Q: What does r²SCAN on HSE06 geometries give for the vacancy-nitrogen pair (VO–NO) in rutile GeO2 (charge 0, spin 1/2, about C2v symmetry, nucleus: Ge with 1 N at 1.80 Å and 4 O at 1.82 to 1.93 Å, 3.65 Å from the atom with the most spin, mean of 2 alike) (remark: this charge is never the stable one; the isotropic part lacks core polarization)?
A: The ⁷³Ge Fermi contact hyperfine interaction is -71.2 MHz and the anisotropic ⁷³Ge hyperfine coupling constant b (A∥ = a + 2b) is -3.88 MHz.

Q: What does RPBE//rev-vdW-DF2 give for Mo((CH3)3CN)2(N(CH3)2)2 adsorbed on Si-terminated tetragonal MoSi2(112) precovered with 3.6 I per nm² (1.65 nm² cell) (remark: the same calculation in rev-vdW-DF2 missed its lab check on clean surfaces)?
A: The Ead (negative = bound) is 1.27 eV.

Q: What does PBEsol on r²SCAN geometries give for cadmium diffusing by the vacancy mechanism in NTi (space group #225) (substitutional on the Ti site, paired with V_Ti) (remark: not checked against measurements; activation energies built on it missed their lab check)?
A: The migration barrier in all three dimensions is 3.67 eV and the E_saddle,max (solute hops) − E_min (solute–vacancy pair) is 1.21 eV.

Task: estimate the r²SCAN result for interstitial hydrogen near the HfO2/Si(001) heterointerface (0.1 Å into the amorphous HfO2 from interface 2, the lower (001) face of Si against HfO2, bonded to 1 O at charge +1, bonded to 1 H at charge -1) (remark: one site in one model; the defect moves or rebonds away from this site; its depth differs with its charge; the same calculation in HSE06 missed its lab check).
Answer: ε(+1/-1) − E_VBM, Si 0.66 eV

Task: estimate the optB86b-vdW on r²SCAN geometries result for interstitial niobium (Nb_i) in CMo2 (space group #60) (remark: not checked against measurements; it pushes an atom of Mo off its site).
Answer: solution energy of Nb relative to bulk Nb 4.91 eV

Task: estimate the HSE result for Rh on Ga's site in zinc-blende GaP (space group F-43m) (net spin 1 μB at charge +1 and 0 μB at charge 0) (remark: the spin is unsure).
Answer: configuration coordinate displacement ΔQ for the +1/0 transition 4.27 amu^½ Å and maximum atomic displacement between charge states +1 and 0 0.22 Å

Task: estimate the r²SCAN on HSE06 geometries result for the vacancy-fluorine pair (VSi–FO) in zircon-type O4SiZr (charge 0, spin 1/2, about Cs symmetry, nucleus: Si with 4 O at 1.62 to 1.64 Å, 4.33 Å from the atom with the most spin, mean of 2 alike).
Answer: integrated spin magnetization in the atom's Voronoi volume 0.000 electrons

Q: What does LAK on r²SCAN geometries give for Tl-doped 4H-SiC (P6₃mc, 1.3×10²¹ cm⁻³, 2.78% of C sites substituted) (periodically repeated neutral dopants, h site coordinated by 4 Si, r2SCAN lattice constants of the pristine host, site symmetry 3m, no SOC) (remark: not checked against measurements; another form is close in energy, and other methods may prefer it)?
A: The shift of the lowest majority-spin VBM-derived level upon doping is -0.185 eV, the spectral weight of the lowest component of the split valence band maximum in the majority-spin channel is 81 %, the change in energy with doping of the next-to-lowest level split from the top of the valence band, for majority spin is 2.023 eV and the spectral weight of the second-lowest-energy component of the split valence band maximum in the majority-spin channel is 10 %.

Task: estimate the HSE06 (relaxed in HSE06) result for the F_O defect in a-In-Ga-O (In/Ga = 1/5) (mean over sites, Fermi level at the conduction band minimum, against ½F2 and ½O2) (remark: a learned potential made the glass; not checked against measurements).
Answer: formation energy at charge +1 -0.17 eV

Task: estimate the r²SCAN on r²SCAN+rVV10 geometries result for a Pca2_1 Hf0.5Zr0.5O2 (001) slab in vacuum (6 cation layers) (c as polar axis, alternating Hf and Zr planes, 1×2 cell, positive face terminated by 2 OH⁻ and negative face by 2 H⁺, 1 Zn for Hf with 1 O vacancy per cell of 53 Å², dopants in the outermost cation layer on the negative side) (remark: not checked against measurements; includes a lasting rearrangement of the host; sensitive to the arrangement of H).
Answer: ΔE_vac(doped) − ΔE_vac(undoped) with ΔE_vac taken as positive minus negative polar face -0.89 eV

Task: estimate the rev-vdW-DF2 result for SiH3SiHSiH3 adsorbed on (100)-oriented, Co/Si-terminated CoSi after prior adsorption of 3.4 CO per nm² (1.17 nm² surface supercell) (remark: an adsorbate has partly split).
Answer: shortest Si–Co bond length between adsorbate and surface 2.22 Å, d_min(Si_ads-Si_surf) 2.56 Å, shortest H–Si bond length between adsorbate and surface 1.75 Å, shortest H–Co bond length between adsorbate and surface 1.53 Å, longest silicon-hydrogen bond length in the adsorbate 1.79 Å and longest Si–Si bond in the adsorbed species 2.90 Å

Q: What does DD-RSH-CAM give for indium-site lithium (LiIn) in Al7InN8 (space group #8) (alloy with ordered site occupancies) (remark: a further charge may be stable)?
A: The highest thermodynamically stable charge state is 4 e and the lowest charge state that is stable is -2 e.